* AuGe2Te2 in C2/c: r2SCAN+rVV10 interband ε2 (0.5 eV) 36, interband ε2 (0.75 eV) 28, interband ε2 (1 eV) 22, interband ε2 (1.25 eV) 20, interband ε2 (1.5 eV) 19, interband ε2 (2 eV) 21
* Sr3Ag11 in #71: DFT (r2SCAN) interband ε2 (0.5 eV) 62, interband ε2 (0.75 eV) 50, interband ε2 (1 eV) 37, interband ε2 (1.25 eV) 24, interband ε2 (1.5 eV) 19, interband ε2 (2 eV) 8.2
* TaCu2Zn in #99: DFT (r2SCAN) interband ε2 (3 eV) 15, interband ε2 (5 eV) 8.6
* Sc2NbC2 in #15: DFT (r2SCAN) interband ε2 (3 eV) 10, interband ε2 (5 eV) 9.8
* W3Mo5 in #65: DFT (r2SCAN) interband ε2 (0.5 eV) 56, interband ε2 (0.75 eV) 33, interband ε2 (1 eV) 26, interband ε2 (1.25 eV) 21, interband ε2 (1.5 eV) 22, interband ε2 (2 eV) 26
* Ni8Zn in #139: DFT (r2SCAN) interband ε2 (0.5 eV) 80, interband ε2 (0.75 eV) 44, interband ε2 (1 eV) 41, interband ε2 (1.25 eV) 35, interband ε2 (1.5 eV) 25, interband ε2 (2 eV) 20
* Pd2AuGa2 in #127: DFT (r2SCAN) interband ε2 (0.5 eV) 33, interband ε2 (0.75 eV) 26, interband ε2 (1 eV) 26, interband ε2 (1.25 eV) 27, interband ε2 (1.5 eV) 14, interband ε2 (2 eV) 17
* TiCoCuGa in #216: DFT (r2SCAN) interband ε2 (3 eV) 14, interband ε2 (5 eV) 11
* Ca5Pd2Pt in #140: DFT (r2SCAN) interband ε2 (0.5 eV) 70, interband ε2 (0.75 eV) 36, interband ε2 (1 eV) 29, interband ε2 (1.25 eV) 23, interband ε2 (1.5 eV) 19, interband ε2 (2 eV) 11
* ZrIrSi in Pnma: DFT (r2SCAN) interband ε2 (3 eV) 15, interband ε2 (5 eV) 10
* ZrTi2ZnN in #123: DFT (r2SCAN) interband ε2 (0.5 eV) 32, interband ε2 (0.75 eV) 25, interband ε2 (1 eV) 24, interband ε2 (1.25 eV) 24, interband ε2 (1.5 eV) 22, interband ε2 (2 eV) 22
* NaRu2P2 in I4/mmm: DFT (r2SCAN) interband ε2 (3 eV) 13, interband ε2 (5 eV) 9.5